Simulation summary

## MFM capacitor of tetragonal (P4mm) PbZr0.5Ti0.5O3 (001) with its TiN(001) top and bottom electrodes shorted, 16 cation planes thick, ending in (Zr,Ti)O2 below and PbO above, ordered alloy, rock-salt TiN strained to fit the film, abrupt single-domain model, polarized away from the top interface, at the interface that the polarization points toward
r2SCAN+rVV10 results
remark: not checked against measurements; the electrode is strained by up to 5.5%
areal density of contacts from the film's Zr to the electrode's N: 3.1 per nm²
shortest length of contacts from the film's Zr to the electrode's N: 2.19 Å
mean length of contacts from the film's Zr to the electrode's N: 2.19 Å
areal density of contacts from the film's Ti to the electrode's Ti: 12.6 per nm²
shortest length of contacts from the film's Ti to the electrode's Ti: 2.85 Å
mean length of contacts from the film's Ti to the electrode's Ti: 2.85 Å